{"formula": "SrAgAl2Si", "sg": "No. 44", "case": "(100) slab, 4.2 Å thick film", "xc": "PBEsol", "surface energy σ [J m-2]": 1.1}
{"formula": "Sc4Ir2Pt", "sg": "R-3m", "xc": "PET-MAD-S 1.6 (machine-learned potential)", "volume per atom [Å^3/atom]": 19}